First-principles data

LiH2PO4 (#33) by r²SCAN shifted to the HSE06 gap => onset of direct absorption at 1 per μm 8.58 eV, computed onset above band gap 1.03 eV, onset of direct absorption at 10 per μm 9.34 eV, direct absorption at 589 nm 0.00 per μm, efficiency of an ideal solar cell 0.5 μm thick by direct absorption 0.0 %
VNi3Zn2 (#123) by r2SCAN => interband ε2 (3 eV) 15, interband ε2 (5 eV) 7.7
Ba3Pd (#62) by r2SCAN => formation energy -0.3 eV/atom
RbPaBr5 (#15) by r²SCAN+rVV10 => energy above hull 59 meV/atom, cohesive energy 3.92 eV/atom, density 4.66 g/cm³, formation energy with spin-orbit coupling -1.759 eV/atom
ScZrV2Sb2 (#107) by r2SCAN => field gradient Vzz (Sc) -1.86 ×10²¹ V/m², field gradient's asymmetry (Sc) 0.00, quadrupole coupling size (Sc) 9.90 MHz, highest NQR line (Sc) 2.12 MHz, field gradient Vzz (Zr) -4.99 ×10²¹ V/m², field gradient's asymmetry (Zr) 0.00
La2GeSi (Amm2) by r2SCAN => volume 26 Å³/atom
Co2Pd5Pt4 (#10) by r2SCAN => mean Bader basin volume (Co) 9.7 Å³, mean Bader basin volume (Pd) 15.0 Å³, mean Bader basin volume (Pt) 16.9 Å³
TiTaAu (#129) by r2SCAN => mean Bader charge (Ti) 1.26 e, mean Bader charge (Ta) -0.28 e, mean Bader charge (Au) -0.98 e
Sc3NiPd2Sn3 (P-62m) by r2SCAN => interband ε2 (3 eV) 19, interband ε2 (5 eV) 8.8
Th2Ta2O9 (C2221) by r2SCAN => bulk modulus 194 GPa
NiRh6Al5 (#65) by r2SCAN => mean Bader charge (Ni) 0.23 e, mean Bader charge (Rh) -1.77 e, mean Bader charge (Al) 2.08 e
YZnSn (P63/mmc) by r2SCAN => electrons per atom (filled shells, Y 4d) 2.3, band centre from the Fermi level (filled shells, Y 4d) -2.50 eV, electrons per atom (filled shells, Zn 3d) 9.9, band centre from the Fermi level (filled shells, Zn 3d) -7.93 eV, electrons per atom (filled shells, Sn 5s) 1.4, band centre from the Fermi level (filled shells, Sn 5s) -8.04 eV
CoIn2Te4 (#121) by r²SCAN+rVV10 => energy above hull 43 meV/atom, cohesive energy 3.20 eV/atom, density 5.72 g/cm³, formation energy with spin-orbit coupling -0.293 eV/atom
NaBiCd2F8 (I4/mmm) by r2SCAN => formation energy -2.6 eV/atom
Ti2IrPd (#123) by r2SCAN => interband ε2 (3 eV) 19, interband ε2 (5 eV) 12
ZrTiCo2Ir2Zn2 (#115) by r2SCAN => states at the Fermi level 0.28 per eV per atom
ScMgAu2Al2 (#164) by r2SCAN => resistivity times mean free path along worst axis 15.6 ×10⁻¹⁶ Ω m²
Au8Ga2Sn (#12) by r2SCAN => interband ε2 (0.5 eV) 106, interband ε2 (0.75 eV) 72, interband ε2 (1 eV) 54, interband ε2 (1.25 eV) 40, interband ε2 (1.5 eV) 27, interband ε2 (2 eV) 17
CaHAsO4 (#13) by r2SCAN => electrons per atom (filled shells, H 1s) 0.4, band centre from the valence band top (filled shells, H 1s) -6.65 eV, electrons per atom (filled shells, As 4s) 0.5, band centre from the valence band top (filled shells, As 4s) -8.43 eV, electrons per atom (filled shells, As 4p) 1.2, band centre from the valence band top (filled shells, As 4p) -4.62 eV
YZnAl (Pnma) by r2SCAN => states at the Fermi level 0.44 per eV per atom
BaVOF5 (Pbcm) by r2SCAN => electrons per atom (filled shells, Ba 5p) 6.0, band centre from the valence band top (filled shells, Ba 5p) -8.63 eV, electrons per atom (filled shells, V 3d) 2.7, band centre from the valence band top (filled shells, V 3d) -3.01 eV, electrons per atom (filled shells, O 2p) 4.4, band centre from the valence band top (filled shells, O 2p) -1.24 eV
Na5AlO4 (#59) by r2SCAN => nearest neighbours (Al–O) 1.79 Å, nearest neighbours (Na–O) 2.29 Å
MnSnMoO6 (#102) by r²SCAN+U => mean electron effective mass 1.50 m_e
Ba5Ga4Te4S7 (#44) by r²SCAN+rVV10 shifted to the HSE06 gap => refractive index at long wavelengths 2.44, electronic permittivity 5.96, refractive index at 589 nm 2.66, birefringence at long wavelengths 0.203, birefringence at 589 nm 0.378, onset of direct absorption at 1 per μm 2.28 eV
La8SbAs3Te4 (#166) by r²SCAN+rVV10 => mean Bader charge (La) 1.58 e, mean Bader charge (Sb) -1.70 e, mean Bader charge (As) -1.82 e, mean Bader charge (Te) -1.37 e
TaCuGe (Pnma) by r2SCAN => interband ε2 (0.5 eV) 71, interband ε2 (0.75 eV) 52, interband ε2 (1 eV) 36, interband ε2 (1.25 eV) 29, interband ε2 (1.5 eV) 24, interband ε2 (2 eV) 19
C10H6Br2Cl4CuN2 (#15) by r²SCAN+rVV10 => nearest neighbours (C–H) 1.08 Å, nearest neighbours (C–N) 1.34 Å, nearest neighbours (C–C) 1.38 Å, nearest neighbours (C–Cl) 1.72 Å, nearest neighbours (C–Br) 1.89 Å, nearest neighbours (Cu–N) 1.99 Å
TiIrO4 (Cmmm) by r2SCAN => electrons per atom (filled shells, Ti 3d) 1.9, band centre from the Fermi level (filled shells, Ti 3d) -4.62 eV, electrons per atom (filled shells, Ir 5d) 6.7, band centre from the Fermi level (filled shells, Ir 5d) -3.42 eV, electrons per atom (filled shells, O 2p) 4.9, band centre from the Fermi level (filled shells, O 2p) -4.71 eV
NaCl-type YSb by r²SCAN+rVV10 => interband ε2 (3 eV) 11, interband ε2 (5 eV) 12
Sc4RuPd2In (#166) by r2SCAN => wavelength (dip in reflectance) 610 nm, reflectance (dip in reflectance) 39 %
KYVCl6 (P-31c) by HSE06 => computed band gap 4.2 eV
In4GaSn2 (#166) by r2SCAN => shear modulus 9.5 GPa, Young's modulus 26.5 GPa, Poisson ratio 0.40, density 6.66 g/cm³, hydrostatic bulk modulus 43.6 GPa, universal anisotropy index 4.1